Task: estimate the r2SCAN+U+rVV10 result for monoclinic Cu₂VO₅ (space group P2₁/c).
Answer: formation energy from the elements -1.32 eV per atom

Task: estimate the DFT-HSE06 result for MgAlCrO₄ spinel (space group Imma).
Answer: formation energy from the elements -2.83 eV per atom

Q: What does r2SCAN+rVV10 give for euclase (BeAlSiO₄(OH))?
A: The formation energy from the elements is -2.83 eV per atom.
Experimentally, it has a formation enthalpy of -2533 kJ/mol, or -2.9169 eV/atom (euclase, 298 K).

Task: estimate the optB86b-vdW result for trigonal BiGeTe₃ (space group P-31m).
Answer: formation energy from the elements -0.14 eV per atom

Q: What does DFT-r2SCAN give for tetragonal potassium ozonide (space group I4/mcm)?
A: The formation energy from the elements is -0.67 eV per atom.
Experiment gives it a formation enthalpy of -62.2 kcal/mol, or -0.674 eV/atom (298 K).

Q: What does r2SCAN+rVV10 give for trigonal Sr₂Bi₂Se₅ (space group P-3m1)?
A: The formation energy from the elements is -1.27 eV per atom.

Task: estimate the DFT-r2SCAN result for Sr4Ni3O9 (space group P321).
Answer: formation energy from the elements -2.13 eV per atom

Task: estimate the DFT-r2SCAN result for hexagonal Zr₄SiC₃ (space group P6₃/mmc).
Answer: formation energy from the elements -0.94 eV per atom

Task: estimate the DFT-r2SCAN result for tetragonal CaPd₂Si₂ (space group I4/mmm).
Answer: formation energy from the elements -0.81 eV per atom

Q: What does DFT-r2SCAN give for monoclinic Zn₂Ge₂AsP₃ (space group C2)?
A: The formation energy from the elements is -0.27 eV per atom.

Task: estimate the r2SCAN+rVV10 result for MgTe (space group F-43m).
Answer: formation energy from the elements -1.03 eV per atom
In the lab, MgTe (phase not stated) shows a formation enthalpy of -209.3 kJ/mol (298.15 K).

Task: estimate the r2SCAN+rVV10 result for orthorhombic Hg₂BeTe₃ (space group Cmc2₁).
Answer: formation energy from the elements -0.25 eV per atom

Q: What does r2SCAN+U give for rhombohedral CeMn₂SnO₆ (space group R3)?
A: The formation energy from the elements is -2.44 eV per atom.

Q: What does DFT-r2SCAN give for Ti2Ni (space group Fd-3m)?
A: The formation energy from the elements is -0.28 eV per atom.
Experiment gives it a formation enthalpy of -80.8 kJ/mol, or -0.279 eV/atom (cubic, 298 K).

Q: What does DFT-r2SCAN give for tetragonal La₄In (space group I4/m)?
A: The formation energy from the elements is -0.29 eV per atom.

Q: What does r2SCAN+rVV10 give for In2TeS4 (space group I-4)?
A: The formation energy from the elements is -0.33 eV per atom.